First-principles data

Na2SnSiO7C (P2_1/m)
functional: DFT-HSE06
calculated band gap: 5.24 eV

FeAc2LiO6 (Fm-3m)
functional: DFT-HSE06
calculated band gap: 2.57 eV